Q: What does r²SCAN+rVV10 give for orthorhombic PaSe5 (space group #63)?
A: The plasma frequency is 2.01 eV, the rms Fermi velocity is 6.77 ×10⁵ m/s, the resistivity times mean free path is 84.6 ×10⁻¹⁶ Ω m², the lowest plasma frequency is 0.12 eV, the highest plasma frequency is 3.46 eV and the resistivity times mean free path along best axis is 28.4 ×10⁻¹⁶ Ω m².

Q: What does DFT (r2SCAN) give for orthorhombic Zn6PdTi (space group #38)?
A: The plasma frequency is 2.61 eV, the rms Fermi velocity is 3.46 ×10⁵ m/s, the resistivity times mean free path is 27.3 ×10⁻¹⁶ Ω m², the lowest plasma frequency is 2.17 eV, the highest plasma frequency is 2.94 eV and the resistivity times mean free path along best axis is 24.6 ×10⁻¹⁶ Ω m².

Q: What does DFT (r2SCAN) give for Ba2CuZn2 (space group C2/m)?
A: The plasma frequency is 2.76 eV, the rms Fermi velocity is 3.48 ×10⁵ m/s, the resistivity times mean free path is 25.0 ×10⁻¹⁶ Ω m², the lowest plasma frequency is 2.26 eV, the highest plasma frequency is 3.03 eV and the resistivity times mean free path along best axis is 22.4 ×10⁻¹⁶ Ω m².

Task: estimate the DFT (r2SCAN) result for tetragonal Sn4AgIr3La2 (space group #115).
Answer: plasma frequency 3.76 eV, rms Fermi velocity 4.82 ×10⁵ m/s, resistivity times mean free path 17.9 ×10⁻¹⁶ Ω m², lowest plasma frequency 1.90 eV, highest plasma frequency 4.41 eV and resistivity times mean free path along best axis 13.0 ×10⁻¹⁶ Ω m²

Task: estimate the DFT (r2SCAN) result for rhombohedral Ga2Ru2V3 (space group #166).
Answer: plasma frequency 2.46 eV, rms Fermi velocity 3.43 ×10⁵ m/s, resistivity times mean free path 28.5 ×10⁻¹⁶ Ω m², lowest plasma frequency 1.70 eV, highest plasma frequency 2.76 eV and resistivity times mean free path along best axis 22.6 ×10⁻¹⁶ Ω m²

Task: estimate the DFT (r2SCAN) result for cubic Zn2CuHf (space group #216).
Answer: plasma frequency 5.79 eV, rms Fermi velocity 7.98 ×10⁵ m/s and resistivity times mean free path 11.8 ×10⁻¹⁶ Ω m²

Q: What does DFT (r2SCAN) give for tetragonal Fe2TaTi (space group #123)?
A: The plasma frequency is 4.98 eV, the rms Fermi velocity is 4.99 ×10⁵ m/s, the resistivity times mean free path is 10.3 ×10⁻¹⁶ Ω m², the lowest plasma frequency is 4.94 eV, the highest plasma frequency is 5.06 eV and the resistivity times mean free path along best axis is 10.1 ×10⁻¹⁶ Ω m².

Task: estimate the DFT (r2SCAN) result for HfTiIn2 (space group P4/mmm).
Answer: plasma frequency 3.44 eV, rms Fermi velocity 4.32 ×10⁵ m/s, resistivity times mean free path 20.0 ×10⁻¹⁶ Ω m², lowest plasma frequency 2.53 eV, highest plasma frequency 3.82 eV and resistivity times mean free path along best axis 16.4 ×10⁻¹⁶ Ω m²

Q: What does DFT (r2SCAN) give for tetragonal NiCoY2C (space group #123)?
A: The plasma frequency is 3.31 eV, the rms Fermi velocity is 4.39 ×10⁵ m/s, the resistivity times mean free path is 20.3 ×10⁻¹⁶ Ω m², the lowest plasma frequency is 3.21 eV, the highest plasma frequency is 3.49 eV and the resistivity times mean free path along best axis is 20.0 ×10⁻¹⁶ Ω m².

Task: estimate the DFT (r2SCAN) result for orthorhombic OsTm2B6 (space group #55).
Answer: plasma frequency 1.70 eV, rms Fermi velocity 4.07 ×10⁵ m/s, resistivity times mean free path 74.3 ×10⁻¹⁶ Ω m², lowest plasma frequency 1.20 eV, highest plasma frequency 1.95 eV and resistivity times mean free path along best axis 60.2 ×10⁻¹⁶ Ω m²

Q: What does DFT (r2SCAN) give for Mo4Rh3Pt2 (space group C2/m)?
A: The plasma frequency is 4.71 eV, the rms Fermi velocity is 4.24 ×10⁵ m/s, the resistivity times mean free path is 10.3 ×10⁻¹⁶ Ω m², the lowest plasma frequency is 4.11 eV, the highest plasma frequency is 5.30 eV and the resistivity times mean free path along best axis is 8.30 ×10⁻¹⁶ Ω m².

Q: What does DFT (r2SCAN) give for rhombohedral Pd6Gd2Si (space group #166)?
A: The plasma frequency is 4.23 eV, the rms Fermi velocity is 6.20 ×10⁵ m/s, the resistivity times mean free path is 18.2 ×10⁻¹⁶ Ω m², the lowest plasma frequency is 3.46 eV, the highest plasma frequency is 5.45 eV and the resistivity times mean free path along best axis is 11.8 ×10⁻¹⁶ Ω m².